Simulation summary

Task: estimate the PET-OMat-S (machine-learned potential) result for LaBi₂FeO₆ (No. 146) (remark: without LO-TO splitting).
Answer: highest Γ-point phonon frequency 554 cm⁻¹

Task: estimate the MACE-MPA-0 (machine-learned potential) result for Ba3ZrNb2O9 (P4/mmm) (remark: without LO-TO splitting).
Answer: highest Γ-point phonon frequency 603 cm⁻¹